Computed values

formula	system	functional	remark	log10 rate constant (cm3 molecule-1 s-1, 100 °C, high-P limit)	log10 rate constant (cm3 molecule-1 s-1, 200 °C, high-P limit)	log10 rate constant (cm3 molecule-1 s-1, 300 °C, high-P limit)	log10 rate constant (cm3 molecule-1 s-1, 400 °C, high-P limit)
insertion Si(CH3)4(g) + SiHCl(g) → CH3SiHClSi(CH3)2CH3(g)	-	transition-state theory with Eckart tunneling on r2SCAN-D4//ωB97X-D3(BJ)	the same calculation in ωB97M-V missed its lab check on rates; may be far slower at low pressure	-21.1	-19.7	-18.7	-18.0
gas-phase silylation Ru(Me-amd)2(CO)2 + SiH2Cl2 → Ru(Me-amd)(SiHCl2)(CO)2 + HMe-amd	HMe-amd: N,N'-dimethylacetamidine, Me-amd: N,N'-dimethylacetamidinate	transition-state theory with Eckart tunneling on PW6B95-D3(BJ)//ωB97X-D3(BJ)	not checked against measurements; part of the path wasn't followed, so the barrier may be higher	-23.9	-22.4	-21.3	-20.5
gas-phase reaction between VOCl3 and BCl3 yielding the addition product V(BCl2O)Cl4	-	transition-state theory with Eckart tunneling on ωB97M-V//ωB97X-D3(BJ)	not checked against measurements; may be far slower at low pressure	-25.5	-23.4	-22.0	-20.9
gas-phase ligand exchange via proton transfer InF3 + CH3C(O)OH → In(CH3C(O)O)F2 + HF	-	transition-state theory with Eckart tunneling on PBE0-D3(BJ)//ωB97X-D3(BJ)	the same calculation in ωB97M-V missed its lab check on rates; in ωB97M-V at 300 °C it's limited by collisions, so only an upper bound; overstated, as the saddle lies below the reactants	-9.5	-9.4	-9.4	-9.4
gas-phase oxidative addition Rh(C2H4)2(acac) + GeH4 -> RhH(C2H4)2(GeH3)(acac) (acac = acetylacetonate)	acac: acetylacetonate	transition-state theory with Eckart tunneling on PBE0-D3(BJ)//ωB97X-D3(BJ)	the same calculation in ωB97M-V missed its lab check on rates; may be far slower at low pressure	-18.5	-17.5	-16.7	-16.2
homogeneous gas-phase protolytic reaction between Si(CH3)2(OCH3)2 and CH3OH producing Si(CH3)(OCH3)3 and CH4	-	transition-state theory with Eckart tunneling on CCSD(T)//ωB97X-D3(BJ)	the same calculation in ωB97M-V missed its lab check on rates	-38.8	-33.9	-30.6	-28.2
homogeneous gas-phase protolytic reaction between SiCl(CH3)2(NH2) and NH3 producing SiCl(CH3)(NH2)2 and CH4	-	transition-state theory with Eckart tunneling on PBE0-D3(BJ)//ωB97X-D3(BJ)	the same calculation in ωB97M-V missed its lab check on rates	-36.1	-31.6	-28.5	-26.3
homogeneous gas-phase protolytic reaction between MoOCl4 and CH3SH producing MoO(CH3S)Cl3 and HCl	-	transition-state theory with Eckart tunneling on PBE0-D3(BJ)//ωB97X-D3(BJ)	the same calculation in ωB97M-V missed its lab check on rates	-15.0	-14.8	-14.7	-14.6
the gas-phase ligand exchange SiBr4 + AlI3 → SiBr3I + AlBrI2	-	transition-state theory with Eckart tunneling on ωB97M-V//ωB97X-D3(BJ)	not checked against measurements	-25.7	-23.6	-22.2	-21.1
SiH2Br2 + BH3 → SiH3Br + BH2Br (gas-phase ligand exchange)	-	transition-state theory with Eckart tunneling on PBE0-D3(BJ)//ωB97X-D3(BJ)	not checked against measurements	-16.7	-16.0	-15.5	-15.2
the gas-phase abstraction Ir(Me-amd)(CO)2 + H → Ir(CH3NC(CH2)NCH3)(CO)2 + H2	Me-amd: N,N'-dimethylacetamidinate	transition-state theory with Eckart tunneling on r2SCAN-D4//ωB97X-D3(BJ)	not checked against measurements; the pair may be trapped as a complex	-11.4	-11.3	-11.2	-11.1
gas-phase silylation reaction SiH2I2 + Si2Cl6 → SiH2ISiCl3 + SiCl3I	-	transition-state theory with Eckart tunneling on PBE0-D3(BJ)//ωB97X-D3(BJ)	not checked against measurements; a lower saddle may exist	-54.3	-46.1	-40.7	-36.9
gas-phase insertion MoHCp(CO)3 + SiCl2 → Mo(SiHCl2)Cp(CO)3	-	transition-state theory with Eckart tunneling on PBE0-D3(BJ)//ωB97X-D3(BJ)	the same calculation in ωB97M-V missed its lab check on rates; may be far slower at low pressure	-19.0	-18.3	-17.8	-17.5
gas-phase protolysis Ni(EtCp)2 + HCOOH → Ni(EtCp)(HCOO) + EtCpH	EtCpH: 1-ethylcyclopentadiene	transition-state theory with Eckart tunneling on PW6B95-D3(BJ)//ωB97X-D3(BJ)	the same calculation in ωB97M-V missed its lab check on rates	-24.2	-22.4	-21.1	-20.2
gas-phase protolysis WHCp2Cl + HCl → WCp2Cl2 + H2	-	transition-state theory with Eckart tunneling on r2SCAN-D4//ωB97X-D3(BJ)	the same calculation in ωB97M-V missed its lab check on rates	-31.8	-27.8	-25.1	-23.2
homogeneous gas-phase protolytic reaction between SiCl(CH3)3 and CH3CH2OH producing Si(CH3)3(OCH2CH3) and HCl	-	transition-state theory with Eckart tunneling on PBE0-D3(BJ)//ωB97X-D3(BJ)	the same calculation in ωB97M-V missed its lab check on rates	-28.3	-25.6	-23.8	-22.5
TaH2Br3 + SiH4 → TaH3Br2 + SiH3Br (gas-phase ligand exchange)	-	transition-state theory with Eckart tunneling on PBE0-D3(BJ)//ωB97X-D3(BJ)	not checked against measurements	-23.7	-21.5	-20.0	-19.0
gas-phase reaction between Hf(N(CH3)2)4 and SiH(CH3)3 that forms HfH(N(CH3)2)3 and Si(CH3)3(N(CH3)2)	-	transition-state theory with Eckart tunneling on PBE0-D3(BJ)//ωB97X-D3(BJ)	not checked against measurements	-24.1	-22.6	-21.5	-20.7
insertion WO2Cl2(g) + GeH2(g) → WO2(GeH2Cl)Cl(g)	-	transition-state theory with Eckart tunneling on PBE0-D3(BJ)//ωB97X-D3(BJ)	the same calculation in ωB97M-V missed its lab check on rates; in ωB97M-V at 300 °C it's limited by collisions, so only an upper bound; overstated, as the saddle lies below the reactants; may be far slower at low pressure	-9.5	-9.5	-9.4	-9.4
the gas-phase ligand exchange NbI5 + SiH(CH3)3 → NbHI4 + SiI(CH3)3	-	transition-state theory with Eckart tunneling on r2SCAN-D4//ωB97X-D3(BJ)	not checked against measurements	-22.1	-20.8	-19.9	-19.2
gas-phase abstraction from Ga(CH3)3 by CF3 to form Ga(CH2)(CH3)2 and CHF3	-	transition-state theory with Eckart tunneling on PW6B95-D3(BJ)//ωB97X-D3(BJ)	-	-16.8	-16.2	-15.7	-15.4
the gas-phase silylation ReCl5 + Si2H6 → Re(SiH3)Cl4 + SiH3Cl	-	transition-state theory with Eckart tunneling on ωB97M-V//ωB97X-D3(BJ) (ωB97X-V for some structures)	not checked against measurements; a lower saddle may exist; part of the path wasn't followed, so the barrier may be higher; strong spin-orbit coupling is left out	-27.3	-24.6	-22.9	-21.6
WCl6 + GeH4 → WHCl5 + GeH3Cl (gas-phase ligand exchange)	-	transition-state theory with Eckart tunneling on PW6B95-D3(BJ)//ωB97X-D3(BJ)	not checked against measurements; part of the path wasn't followed, so the barrier may be higher	-26.4	-23.5	-21.5	-20.1
the gas-phase protolysis SiH(CH3)3 + CH3SH → Si(CH3)3(SCH3) + H2	-	transition-state theory with Eckart tunneling on PW6B95-D3(BJ)//ωB97X-D3(BJ)	the same calculation in ωB97M-V missed its lab check on rates	-39.1	-33.9	-30.4	-28.0
gas-phase ligand exchange Ta((CH3)3CN)(N(CH3)2)3 + SiH(CH3)3 → TaH((CH3)3CN)(N(CH3)2)2 + Si(CH3)3(N(CH3)2)	-	transition-state theory with Eckart tunneling on ωB97M-V//ωB97X-D3(BJ)	not checked against measurements	-23.7	-22.2	-21.3	-20.6
gas-phase abstraction from Ti(CH3)Cl3 by CH3 to form Ti(CH2)Cl3 and CH4	-	transition-state theory with Eckart tunneling on CCSD(T)//ωB97X-D3(BJ)	not checked against measurements; its basis overbinds saddles with such heavy atoms, so the barrier is probably too low	-17.5	-16.7	-16.1	-15.6
the gas-phase protolysis Pt(MeCp)(CH3)3 + HBr → Pt(CH3)3Br + MeCpH	MeCpH: 1-methylcyclopentadiene	transition-state theory with Eckart tunneling on PBE0-D3(BJ)//ωB97X-D3(BJ)	the same calculation in ωB97M-V missed its lab check on rates	-22.3	-20.5	-19.3	-18.4
the gas-phase oxidative addition RhCl(CO)2 + HF → RhHClF(CO)2	-	transition-state theory with Eckart tunneling on ωB97M-V//ωB97X-D3(BJ)	this method missed its lab check on rates; may be far slower at low pressure	-21.6	-19.8	-18.5	-17.7
homogeneous gas-phase protolytic reaction between Al(CH3)3 and CH3CH2OH producing Al(CH3CH2O)(CH3)2 and CH4	-	transition-state theory with Eckart tunneling on r2SCAN-D4//ωB97X-D3(BJ)	the same calculation in ωB97M-V missed its lab check on rates; overstated, as the saddle lies below the reactants	-9.8	-10.6	-11.2	-11.7
homogeneous gas-phase protolytic reaction between Mo(NH2)Cl4 and NH3 producing Mo(NH2)2Cl3 and HCl	-	transition-state theory with Eckart tunneling on CCSD(T)//ωB97X-D3(BJ)	the same calculation in ωB97M-V missed its lab check on rates; its basis overbinds saddles with such heavy atoms, so the barrier is probably too low	-18.1	-17.2	-16.5	-16.1
gas-phase abstraction Mo((CH3)3CN)2Cl2 + SiH3 → Mo((CH3)3CN)2Cl + SiH3Cl	-	transition-state theory with Eckart tunneling on PBE0-D3(BJ)//ωB97X-D3(BJ)	not checked against measurements; overstated, as the saddle lies below the reactants	-9.5	-10.0	-10.6	-11.0
gas-phase abstraction step Ni(TMEDA)Cl2 + F → Ni(CH3N(CH2)CH2CH2N(CH3)CH3)Cl2 + HF	tmeda: tetramethylethylenediamine	transition-state theory with Eckart tunneling on ωB97M-V//ωB97X-D3(BJ)	not checked against measurements; in ωB97M-V at 300 °C it's limited by collisions, so only an upper bound; spin-contaminated; part of the path wasn't followed, so the barrier may be higher; overstated, as the saddle lies below the reactants	-9.3	-9.2	-9.3	-9.6